First-principles data

r2SCAN predicts that CrRu2Pt6 (C2/m) (remark: not the ground state; doubtful) has a volume of 14.8 A^3/atom.
PET-OMAD-S (machine-learned potential) gives Ti2V2Si2C (Cm) (at 9 GPa) a volume of 12.3 A^3/atom.